First-principles data

polar Pca2₁ Hf0.5Zr0.5O2 with cation-site fractions of 6.25% Zn and 6.25% W, zero external stress, single Hf14Zr14Zn2W2O64 SQS cell, lowest-lying free (unconstrained) switching path found, 32-f.u. cell | r2SCAN+rVV10 | V/N_cation at the transition state 33.33 Å³ | theoretical energy gap (at the transition state) 3.2 eV
antipolar orthorhombic ZrO2 (Pbca) with 3.12% of the cations replaced by La and 1.56% of the anions by H, no applied stress, one SQS realization with cell contents Zr31LaO63H | r2SCAN+rVV10 | average volume per cation 33.94 Å³
polar Pca2₁ Hf0.5Zr0.5O2 with cation-site fractions of 3.12% Y and 3.12% P, zero stress, single Hf15Zr15YPO64 SQS, homogeneous polarization switching via Pbcm, O ions crossing the cation planes | r2SCAN+rVV10 | V/N_cation at the transition state 32.97 Å³ | theoretical energy gap (at the transition state) 4.1 eV
polar orthorhombic (Pca21) HfO2 with Sc on 12.5% of the cation sites and compensating vacancies on 3.12% of the O sites, clamped to the polar phase's (111) plane at +2% biaxial strain, in its own lowest orientation, one quasi-random Hf28Sc4O62 cell | r2SCAN+rVV10 | average volume per cation 33.77 Å³ | average in-plane stress (positive = tensile, negative = compressive) 5.7 GPa
Al0.67Sc0.33N in the NaCl (B1) structure containing 8.33% zinc and 8.33% hafnium on the metal sites, no applied stress, one SQS realization with cell contents Al24Sc16Hf4Zn4N48 | r2SCAN+rVV10 | average volume per cation 19.66 Å³
polar orthorhombic (Pca21) Hf0.5Zr0.5O2 with La on 12.5% of the cation sites and W on 6.25% of the cation sites, stress-free, one quasi-random Hf13Zr13La4W2O64 cell, uniform polarization reversal with oxygen crossing the cation planes, through Pbcm | r2SCAN+rVV10 | V/N_cation at the transition state 34.30 Å³ | theoretical energy gap (at the transition state) 2.5 eV
wurtzite GaN with Mg on 25% of the cation sites and Ge on 25% of the cation sites, stress-free, one quasi-random Ga24Mg12Ge12N48 cell, uniform polarization reversal through the layered hexagonal structure | r2SCAN+rVV10 | V/N_cation at the transition state 22.15 Å³ | ratio of lattice constants c/a at the transition state 1.346 | theoretical energy gap (at the transition state) 1.1 eV
polar Pca2₁ ZrO2 with cation-site fractions of 6.25% La and 3.12% W, zero stress, single Zr29La2WO64 SQS, homogeneous polarization switching via Pbcm, O ions crossing the cation planes | r2SCAN+rVV10 | V/N_cation at the transition state 33.80 Å³ | theoretical energy gap (at the transition state) 2.9 eV
polar o-HfO2 with 6.25% of the cations replaced by Gd and 1.56% of the O sites left vacant as compensation, (111) film, -2% biaxial strain, Hf30Gd2O63 SQS cell, homogeneous polarization switching via Pbcm with O crossing the cation planes | r2SCAN+rVV10 (remark: 4f levels left out) | V/N_cation at the transition state 32.30 Å³ | theoretical energy gap (at the transition state) 3.8 eV
rock salt Zn0.67Mg0.33O with Sc on 12.5% of the cation sites and compensating vacancies on 6.25% of the cation sites, stress-free, one quasi-random Zn23Mg16Sc6O48 cell | r2SCAN+rVV10 | average volume per cation 19.36 Å³
wurtzite AlN with Mg on 8.33% of the cation sites and Ti on 8.33% of the cation sites, (0001) film at +1% biaxial strain, one quasi-random Al40Mg4Ti4N48 cell, uniform polarization reversal through the layered hexagonal structure | r2SCAN+rVV10 | V/N_cation at the transition state 19.05 Å³ | ratio of lattice constants c/a at the transition state 1.370 | theoretical energy gap (at the transition state) 1.3 eV
wurtzite Al0.75Sc0.25N with Zn on 4.17% of the cation sites and Hf on 4.17% of the cation sites, stress-free, one quasi-random Al32Sc12Hf2Zn2N48 cell, lowest unconstrained path found for polarization reversal in 48 formula units | r2SCAN+rVV10 | V/N_cation at the transition state 23.21 Å³ | ratio of lattice constants c/a at the transition state 1.537 | theoretical energy gap (at the transition state) 3.1 eV